Calculated properties

thermal ALD cycle for CoSi2 on the Si-terminated (111) face of CoSi2 (first half-cycle Co(Me-amd)2, second half-cycle SiH4), doses: 10 Pa for 2 s then 100 Pa for 10 s, with 5 s purges, Me-amd: N,N'-dimethylacetamidinate | a mean-field microkinetic model on optB88-vdW//rev-vdW-DF2 (worse than guessing on published processes) (remark: this model missed its lab check; growth from the precursor alone may be false; the precursor already loosens a ligand as it lands; the model has no sink for the precursor's carbon, so any that stays limits growth; unlimited, CVD-like growth from an endless supply of gas, with solid C favoured; the amount may depend on the film's assumed reach) | net Co GPC at 400 °C: 62 atoms/nm² | net Si GPC at 400 °C: 120 atoms/nm²
molybdenum (Mo) (Im-3m, cubic), (312)-oriented surface, unreconstructed, vicinal to (211) | GGA-PBEsol (remark: not checked against measurements) | vacuum work function: 4.29 eV; vs observed: Mo (bcc, Im-3m): work function 4.6 eV